First-principles data

Hf2 Nb1 Si8 Ti1 (No. 6), neutral Hf on the Si site (HfSi) (site 1 of 8), 24-atom cell, chemical potentials of the pure elements; GGA-PBEsol; E_f 1.64 eV
Bi2 I2 S1 Te1, 2D sheet; GGA-PBEsol (remark: doubtful); CBM depth below vacuum 4.65 eV
Ag8 Ga1 Zn2, film, in (001) orientation,, ~12 Å thick, indexed on the ordered crystal's axes, outermost Ag replaced by Au; HSE; density of states within about 0.2 eV of the Fermi energy 0.299 states/eV per atom
Ge3 Ni2 O8 (No. 12), (1 1 0) facet, 4.9 Å thick layer; HSE03; magnetic moment 0.31 μB/atom
YPdZnGe2 (I-4m2), neutral Ge-on-Pd antisite, 25-atom cell, from the pure elements; GGA-PBEsol; E_f 2.86 eV
Co1 Er1 Si2 (No. 63); PET-OMat-S (machine-learned potential); formation enthalpy -0.78 eV per atom
Cu2 Fe1 Sc8 (No. 12), (1 1 0) facet, 8.9 Å thick layer; r²SCAN; theoretical bandgap 0.00 eV
Al1 Ga6 In1 Se2 Te6 (No. 8); PBEsol+D3; electron band mass 0.31 mₑ